Computed values

compound, space group, case, functional, result
PtSe₈SnTa₂, "P3m1, trigonal", "V(Se)⁰ center (site 7 of 8), supercell size: 36 atoms", HSE06+D3(BJ), density of states within about 0.4 eV of the Fermi energy 0.218 states/eV per atom
LaSb, -, "(110) film, about 15 Å thick, with Lu for the outermost La", r2SCAN, calculated band-gap energy 0.00 eV